DFT results

crystal & space group & theory & result \\
\hline
Li$_{11}$Pt$_{2}$Au$_{2}$ & P4/mmm & DFT-r2SCAN & energy of formation -0.4 eV per atom \\
Rb$_{7}$Th$_{2}$Se$_{8}$ & P$\bar{1}$ & DFT-r2SCAN & density 4.24 g/cm³; energy above competing phases 45 meV/atom; cohesive energy 3.80 eV/atom \\